First-principles data

SnZnO2 (P4mm), at a pressure of 1.5 GPa by HSEsol => calculated smallest direct gap 2.461 eV